Computed values

1. CuAl2 in I4/mcm, free-standing 1.41 nm thick (110) film, 13 atomic layers, both faces Al-terminated and cut 1.35 Å above the next Al layer: PBEsol on rescaled r²SCAN geometries (remark: not checked against measurements) formation energy per atom relative to the bulk compound at 0 K (chemical potential of excess atoms taken from aluminum metal) 0.150 eV/atom, surface energy per nominal area at 0 K (excess atoms referenced to Al metal) 1.18 J m⁻²
2. gas-phase reaction Ru(CO)4 → Ru(CO)3 + CO: a collision-limit estimate on ωB97M(2)//PBE0-D3(BJ) (remark: not checked against measurements) maximum possible log10 k∞ at 200 °C, k∞ in s⁻¹ -0.9, maximum possible log10 k∞ at 300 °C, k∞ in s⁻¹ 2.4, maximum possible log10 k∞ at 400 °C, k∞ in s⁻¹ 4.8
3. bare Mo(110), reaction Mo(NMe2)4 → Mo(NMe2)3* + NMe2* (Mo(NMe2)4 = tetrakis(dimethylamido)molybdenum), 1.12 nm² cell, gas at 10 Pa: transition-state theory on r²SCAN+rVV10 (remark: this method missed its lab check on sticking probabilities; a higher saddle may lie on the way; other bonds change too; the adsorbed molecule has a nearly broken bond) Arrhenius Ea of the reaction from the adsorbed state at 250 °C 0.05 eV, log10 A (s⁻¹), reaction from the adsorbed state, 250 °C 13.0, log10 of the rate constant from the adsorbed state in s⁻¹ at 250 °C 12.5
4. orthorhombic Pd2B in Pnnm, r2SCAN structure, axes c < a < b: HSE06 + Boltzmann transport with a constant relaxation time (remark: the same calculation in r2SCAN missed its lab check on Hall coefficients for a constant mean free path; so anisotropic that a polycrystal's value can lie far from the mean) ordinary low-field Hall coefficient RH for B ∥ a at 295 K (negative for electrons) 1.78 ×10⁻¹⁰ m³/C, low-field ordinary Hall constant at 295 K for a field applied along the b direction (positive if hole-like) -0.049 ×10⁻¹⁰ m³/C, ordinary Hall coefficient R0 in the low-field limit (T = 295 K, H ∥ c, negative for electrons) 1.04 ×10⁻¹⁰ m³/C, ordinary RH at 295 K (low-field limit, directional average, negative if electron-like) 0.924 ×10⁻¹⁰ m³/C
5. ScAl7N8 in Cm, Ru on Al's site, an ordered alloy, on the 2a site with 4 N neighbours at a mean 1.91 Å: r²SCAN with HSE06 band edges ZPL for capture of a valence-band hole (initial charge state 0) 2.75 eV, lattice reorganization energy λ (h⁺ capture, initial q = 0) 0.74 eV, mean phonon energy of the q → q + 1 hole-capture transition with q = 0 73 meV, lower-bound Huang-Rhys factor for capture of a hole by the defect with charge 0 10.1, classical energy barrier for hole capture by multiphonon emission at charge 0 1.35 eV, spectral width of the emission at room temperature (h⁺ capture, initial q = 0) 0.58 eV
6. transfer of one hydrogen atom from adsorbed NHN to the Mo/N-terminated β-Mo2N(001) surface to leave adsorbed N2: rev-vdW-DF2 (remark: this method missed its lab check) forward barrier Ea,fwd, referenced to the adsorbed reactant 0.92 eV
7. CF4 adsorbed on the Co(0001) surface: optB88-vdW//rev-vdW-DF2 (remark: the same calculation in rev-vdW-DF2 missed its lab check) adsorption energy, with more negative values meaning stronger binding -0.21 eV, formation energy taking HF(g), CH4(g) and H2(g) as reference states 2.24 eV
8. hydroxylated α-Al2O3(0001), with 15.3 bridging OH per nm², gain peak (mostly the antisymmetric C-H stretch of CH3 bonded to Si; the lower in wavenumber of 2 such) in the infrared difference spectrum (after less before, reacting groups only, field normal to the surface, 20 cm-1 line width) of the step O-H* + SiMe2(NMe2)2 → O-SiMe2(NMe2)* + HNMe2, 1.4 nm² cell: r²SCAN+rVV10 (remark: not checked against measurements; the product may have lower forms) IR intensity increase ΔI per cell, as one line of the same peak height 8.3 km/mol